Simulation summary

LiWBr6 [C2/m, No. 12] | r2SCAN+U+rVV10 | W spin moment magnitude (with SOC): 0.74 Bohr magnetons
Ca3MoN4 [Pnma] | r2SCAN meta-GGA | non-SOC r2SCAN band gap: 2.22 eV
ZrPtIn5 [P4/mmm, No. 123] | r2SCAN meta-GGA | indium 5p occupation number per atom: 2.0 | occupied In 5p band centre relative to EF: -3.99 eV
CaPd4SnP2 [P4/mmm, No. 123] | r2SCAN meta-GGA | intraband plasma frequency: 4.82 eV | rms Fermi velocity ⟨v_F²⟩^(1/2): 6.39 ×10⁵ m/s | bulk resistivity × electron mean free path: 13.9 ×10⁻¹⁶ Ω m² | minimum plasma energy ħω_p: 3.95 eV | largest principal plasma frequency: 5.20 eV | best-axis ρλ: 12.0 ×10⁻¹⁶ Ω m²